When Mn₂Zn₅ (C2/c) is calculated with HSE06 hybrid DFT (remark: not the ground state; doubtful: it includes the strain energy of another functional's geometry), the ΔH_f is 0.00 eV atom⁻¹. When a neutral Zr vacancy in ZrNbGe2Sb2 (P4mm) (24-atom cell, from the pure elements) is calculated with r2SCAN meta-GGA, the formation energy E_f is 4.00 eV. When the Ag₂Cu₇(110) surface (I4/mmm) (thickness t = 5.8 Å) is calculated with r2SCAN meta-GGA, the surface energy per unit area is 1.44 J/m^2. We ran PET-MAD-S 1.6+D3(BJ) (machine-learned potential) on Ba₂CdAsBi (Cmc2₁) (remark: without LO-TO splitting) and found that its ω_max(Γ) is 159 1/cm. When In₂GaAlN₂P₂ (P1) is calculated with r2SCAN meta-GGA, the density of states within about 0.4 eV of the Fermi energy is 0.049 states/eV per atom and the excess enthalpy over a mechanical mixture of Cm In₃AlN₂P₂ and Cm Ga₃AlN₂P₂ is -11.77 meV/atom. When neutral Pt(Hf) in a sheet of HfPtSe₂Te₂ (36-atom cell, chemical potentials of the pure elements) is calculated with DFT (PBEsol), the formation energy E_f is 2.21 eV. We ran r2SCAN meta-GGA on Cr(W) (site 2 of 3) in V₂W₃N₅ (Cm) (1-in-9 replacement) and found that its density of states within about 0.4 eV of the Fermi energy is 0.457 states/eV per atom, its degree of spin polarisation around E_F is 8.40 %, its total magnetic moment per cell is 3.036 μ_B and its max. atomic spin moment m_s is 2.384 μ_B. When neutral v(O) in BaCuO₂ (P3₁21) (36-atom cell, chemical potentials of the pure elements) is calculated with SevenNet-0 (machine-learned potential), the formation energy E_f is 1.80 eV. When a neutral K vacancy in K2LiAs (Cmcm) (32-atom cell) is calculated with r2SCAN+D4 (remark: doubtful: the moment doesn't fit the electron count, so bands are partly filled on this k-mesh), the total magnetic moment per cell is 0.750 μ_B and the max. atomic spin moment m_s is 0.212 μ_B. When ScGeSe (P4/nmm) is calculated with MS-B86bl (remark: doubtful), the density of states within about 0.4 eV of the Fermi energy is 0.337 states/eV per atom. When Cu₄Cd₂Si₂TeSe₇ (Cm) is calculated with r2SCAN meta-GGA, the mean interatomic distance between tellurium and its 4 nearest neighbouring atoms is 2.565 angstrom and the mean interatomic distance between selenium and its 4 nearest neighbouring atoms is 2.476 angstrom. When a neutral La vacancy (site 1 of 5) in MgLa14Bi (P4/mmm) (32-atom cell, from the pure elements) is calculated with DFT (PBEsol) (remark: doubtful), the formation energy E_f is 1.42 eV. When neutral Sc(Ag) (site 2 of 2) in Sc₃PdAg₃O₈ (C2/m) (30-atom cell, chemical potentials of the pure elements) is calculated with r2SCAN+D3(BJ), the formation energy E_f is -5.91 eV. We ran HSE06 hybrid DFT on the (100) surface of RbLiCl2 (Cmcm) (4.1 Å film) and found that its surface energy per unit area is 0.19 J/m^2. We ran r2SCAN meta-GGA on CeLuGa₂O₆ (R32) and found that its net magnetic moment μ is 0.10 μ_B/atom. When neutral v(Mo) (site 3 of 4) in Mo₄C₃ (R3m) (28-atom host supercell, Mo-rich regime) is calculated with r2SCAN meta-GGA, the formation energy E_f is 2.42 eV.